Within LAK on r2SCAN geometries, an O atom (bonded to 2 Ga and 1 Zn; to 3 Ga without the defect; 2.34 Å from the defect) at an O vacancy (charge +2; the missing O was bonded to 2 In, 1 Ga and 1 Zn; nearest metals In at 2.0 Å, Zn at 2.0 Å, In at 2.4 Å, Ga at 2.6 Å and Ga at 3.6 Å) in amorphous oxide with a metal composition of In:Ga:Zn = 2:3:1 (remark: such values missed their lab check; a learned potential made the glass) is found to have a ¹⁷O quadrupolar coupling constant C_Q of 3.65 MHz.
Within r2SCAN meta-GGA, an O atom (bonded to 4 In at 2.13 to 2.31 Å) in amorphous InGaO_x (In/Ga = 3/1) (sample 5, generated by quenching, no defect introduced) (remark: such values missed their lab check; a learned potential made the glass) is found to have a ¹⁷O quadrupolar coupling constant C_Q of 2.04 MHz and an electric field gradient asymmetry parameter of 0.81.
Within HSE06 on r2SCAN geometries, an O atom (bonded to 4 In at 2.04 to 2.35 Å) in amorphous InZnO_x (In/Zn = 2/1) (sample 8, generated by quenching, no defect introduced) (remark: such values missed their lab check; a learned potential made the glass) is found to have a ¹⁷O quadrupolar coupling constant C_Q of -1.99 MHz.
An O atom (bonded to 1 In and 2 Zn; 2.79 Å from the defect) at an O vacancy (charge 0; the missing O was bonded to 2 In and 2 Zn; nearest metals In at 1.5 Å, In at 2.0 Å, Zn at 2.5 Å, Zn at 2.9 Å and Zn at 3.0 Å) in amorphous InZnO_x (In/Zn = 1/3) was studied in LAK on r2SCAN geometries (remark: such values missed their lab check; a learned potential made the glass; includes a lasting rearrangement of the glass), where its ¹⁷O quadrupolar coupling constant C_Q equals 3.21 MHz.
An O atom (bonded to 3 Ga; 2.68 Å from the defect) at an O vacancy holding one H (charge -1; as H on metal; the missing O was bonded to 3 Ga; nearest metals Ga at 1.6 Å, Ga at 1.7 Å, Ga at 2.2 Å, Ga at 3.2 Å and Ga at 3.3 Å) in amorphous GaZnO_x (Ga/Zn = 5/1) was studied in HSE06 on r2SCAN geometries (remark: such values missed their lab check; a learned potential made the glass; metals trap two of the electrons), where its ¹⁷O quadrupolar coupling constant C_Q equals 6.25 MHz.
Within HSE06 on r2SCAN geometries, an O atom (bonded to 1 In, 1 Ga and 1 Zn; 3.03 Å from the defect) at an O vacancy with one H 2.3 Å away (charge -1; as H on metal; the missing O was bonded to 3 In and 1 Ga; the metals nearest to the vacant site are Ga at 1.8 Å, In at 2.1 Å, In at 2.3 Å, In at 2.7 Å and Zn at 3.0 Å) in amorphous In-Ga-Zn oxide (In:Ga:Zn = 3:1:2) (remark: such values missed their lab check; a learned potential made the glass; the structure isn't a minimum in HSE06; it may ionize in a larger cell; metals trap two of the electrons, and in HSE06 such forms are almost never as stable as charge +1) is found to have a ¹⁷O quadrupolar coupling constant C_Q of 5.20 MHz.
Within r2SCAN meta-GGA, an O atom (bonded to 3 In and 1 Zn at 1.95 to 2.32 Å) in amorphous In-Ga-Zn oxide (In:Ga:Zn = 3:1:1) (defect-free, quenched sample 5) (remark: such values missed their lab check; a learned potential made the glass) is found to have a ¹⁷O quadrupolar coupling constant C_Q of 2.79 MHz and an electric field gradient asymmetry parameter of 0.61.
An O atom (bonded to 1 In and 2 Ga; 2.80 Å from the defect) at an O vacancy holding two H (charge +2; as one H on metal and a hydroxyl; the missing O was bonded to 3 In and 1 Ga; nearest metals In at 2.1 Å, In at 2.2 Å, Ga at 2.4 Å, In at 2.4 Å and Ga at 3.7 Å) in amorphous oxide with a metal composition of In:Ga:Zn = 3:2:1 was studied in HSE06 on r2SCAN geometries (remark: such values missed their lab check; a learned potential made the glass), where its ¹⁷O quadrupolar coupling constant C_Q equals 4.29 MHz.